Simulation summary

- Zr2BN (Cmcm), (001) surface, 9.5 Å film: r2SCAN+SOC work function 3.2 eV
- La₂MgCa (P4/mmm), (110)-oriented surface, 8.5 Å thin film: r²SCAN work function 2.9 eV
- ReZrS₄ (C2/m), 2D form, 1 layer thick: rVV10 work function 5.8 eV
- RuSrPF (P4/nmm), (100)-oriented surface, 6.0 Å thin film: vdW-DF3-opt1 work function 3.8 eV
- Ag₅Pd₂La₄ (P2/m), (100)-oriented surface, 7.4 Å thin film: GGA-PBEsol work function 3.9 eV
- Mg4PdAu2, (0001) film, about 15 Å thick (on the ordered crystal's own axes): GGA-PBEsol work function 3.5 eV
- AlNiHf (P6̄2m), (101̄0)-oriented surface, 11.8 Å thin film: GGA-PBEsol work function 4.0 eV
- lanthanum vanadite (LaVO₃), (100) thin film, thickness: approx. 8 Å: GGA-PBEsol (remark: not the ground state) work function 3.3 eV
- Mg₂Ca₆N (Fm3̄m), (111)-oriented surface, 5.9 Å thin film: WC work function 3.2 eV
- Y₃Ge₂Si₂ (C2/m), (001)-oriented surface, 6.7 Å thin film: HSEsol work function 2.8 eV
- TaCo2NiSi5 (P3m1), (11-20) surface, 7.6 Å film: GGA-PBEsol work function 4.8 eV
- NiVSi (Pnma), (100)-oriented surface, 8.9 Å thin film: r²SCAN (remark: doubtful) work function 4.8 eV
- ZnCu₂Au (I4̄m2), (100)-oriented surface, 7.5 Å thin film: r²SCAN work function 4.6 eV
- AlAgZr (P6̄m2), (112̄0)-oriented surface, 11.2 Å thin film: MS-B86bl work function 4.1 eV
- CrMo₄V₈ (C2/m), (100)-oriented surface, 8.5 Å thin film: HSE work function 3.9 eV
- hafnium nitride (HfN) (P6₃/mmc), (101̄0)-oriented surface, 8.1 Å thin film: GGA-PBEsol work function 3.9 eV [observed: HfN (Fm-3m): work function 3.7 eV]